First-principles data

compound; space group; system; theory; remark; E_surf [J/m2]
double perovskite lanthanum nickel manganite; P2₁/c; (111) slab; r2SCAN meta-GGA; -; 1.4
AgHgBr₃; C2/m; (100) slab; r2SCAN+D4; perhaps lowered by a distortion; 0.1
Sr₃Ta₄O₁₂; Im-3; (310) slab; r2SCAN+rVV10; -; 1.5
YCoSi₂; Cmcm; (101) slab, no spin; r2SCAN meta-GGA; -; 1.6
In₃GaSb₄; I-42m; (110) slab; r2SCAN+rVV10; -; 0.6
Ni₂Pd; I4/mmm; (103) slab; r2SCAN meta-GGA; -; 1.7
Zr₃Mn₂Ni₄; P-1; (1-10) slab; r2SCAN meta-GGA; -; 2.0
Ni(NO₃)₂·2H₂O; P2₁/c; (11-1) slab; r2SCAN+U+rVV10; -; 0.3